Computed values

When Sr on Hf's site in HfO2 (Pca21) (net spin 0 μB at charge 0 and 1 μB at charge -1) is calculated with DFT (r2SCAN) (remark: one charge is never the lowest (negative U); from an extrapolated curve; such values missed their lab check), the energy released on relaxing charge state 0 from the equilibrium geometry of charge state -1 to its own is 1.20 eV, the Huang–Rhys factor in charge state 0, starting from the geometry of charge state -1 is 33, the energy released on relaxing charge state -1 from the equilibrium geometry of charge state 0 to its own is 3.93 eV and the Huang–Rhys factor in charge state -1, starting from the geometry of charge state 0 is 170.